Simulation summary

Q: What does HSE06 give for As on Be's site in wurtzite BeO (space group P63mc) (remark: the host's gap may be too narrow)?
A: The transition level (3+/+) above E$_{v}$ is 2.94 eV, the transition level (3+/+) below E$_{c}$ is 6.62 eV, the donor level (+/0) above E$_{v}$ is 5.21 eV, the donor ionization energy (+/0) is 4.35 eV, the acceptor ionization energy (0/-) is 5.92 eV and the acceptor level (0/-) below E$_{c}$ is 3.65 eV.